| formula | symmetry | theory | result |
|---|---|---|---|
| AgBi2SnS5 | Cmc21 | r2SCAN+rVV10 | electrons per atom (filled shells, Ag 4d) 9.8; band centre from the Fermi level (filled shells, Ag 4d) -3.71 eV; electrons per atom (filled shells, Bi 6s) 1.9; band centre from the Fermi level (filled shells, Bi 6s) -10.94 eV; electrons per atom (filled shells, Bi 6p) 2.2; electrons per atom (filled shells, Sn 5s) 1.5 |
| Cr2ZnSe2S2 | F-43m | r2SCAN | electrons per atom (filled shells, S 3p) 4.9; band centre from the valence band top (filled shells, S 3p) -3.08 eV |
| scheelite-type VTmO4 | - | r2SCAN | electrons per atom (filled shells, Tm 5d) 1.1; band centre from the valence band top (filled shells, Tm 5d) -3.16 eV; electrons per atom (filled shells, V 3d) 2.9; band centre from the valence band top (filled shells, V 3d) -3.40 eV; electrons per atom (filled shells, O 2p) 4.8; band centre from the valence band top (filled shells, O 2p) -2.33 eV |
| AgPt2Pd9 | P4/mmm | r2SCAN | electrons per atom (filled shells, Pd 4d) 9.3; band centre from the Fermi level (filled shells, Pd 4d) -2.54 eV; electrons per atom (filled shells, Pt 5d) 9.0; band centre from the Fermi level (filled shells, Pt 5d) -2.93 eV; electrons per atom (filled shells, Ag 4d) 9.8; band centre from the Fermi level (filled shells, Ag 4d) -4.20 eV |
| BaK2Br6 | P-1 | r2SCAN+rVV10 | electrons per atom (filled shells, K 3p) 6.0; band centre from the valence band top (filled shells, K 3p) -12.06 eV; electrons per atom (filled shells, Ba 5p) 6.0; band centre from the valence band top (filled shells, Ba 5p) -11.43 eV; electrons per atom (filled shells, Br 4p) 5.5; band centre from the valence band top (filled shells, Br 4p) -1.33 eV |
| K3VO10S2 | P2_1 | r2SCAN | electrons per atom (filled shells, K 3p) 6.0; band centre from the valence band top (filled shells, K 3p) -10.76 eV; electrons per atom (filled shells, V 3d) 3.0; band centre from the valence band top (filled shells, V 3d) -2.61 eV; electrons per atom (filled shells, S 3p) 1.2; band centre from the valence band top (filled shells, S 3p) -5.89 eV |
| BeCs3Br5 | I4/mcm | r2SCAN+rVV10 | electrons per atom (filled shells, Cs 5p) 6.0; band centre from the valence band top (filled shells, Cs 5p) -6.56 eV; electrons per atom (filled shells, Br 4p) 5.6; band centre from the valence band top (filled shells, Br 4p) -1.09 eV |
| K6SBr2Cl2 | C2/m | r2SCAN+rVV10 | electrons per atom (filled shells, K 3p) 6.0; band centre from the valence band top (filled shells, K 3p) -13.44 eV; electrons per atom (filled shells, S 3p) 5.5; band centre from the valence band top (filled shells, S 3p) -0.09 eV; electrons per atom (filled shells, Br 4p) 5.8; band centre from the valence band top (filled shells, Br 4p) -2.63 eV |